DFT results

## perovskite SrTiO3:Sn (5 Sn_Ti per 8 f.u.), disorder modeled by one quasirandom supercell at zero stress
DFT-LDA results
remark: not checked against measurements
excess energy over a mechanical mixture of 0.375 perovskite SrTiO3 and 0.625 perovskite SrSnO3: 37.1 meV per formula unit